Simulation summary

Compound; System; Method; Remark; Shortest bond length Pt-Pt [Å]; Longest bond length Pt-Pt [Å]; Bond length Pt-Ti (to the adsorbate) [Å]
bare Pt(111) slab; "surface Pt atom (bonded to 9 Pt, and to Ti of the adsorbate; 0.2 Å above the adsorbate-free surface's top heavy atom) beside the adsorbed product of the step Ti(NMe2)4 → Ti(NMe2)3* + NMe2*, adsorbed at a surface density of 0.94 × 10¹⁴ per cm²"; r²SCAN+rVV10; "the program warned about the relaxation's electronic state; the product may have lower forms"; 2.74; 2.92; 2.42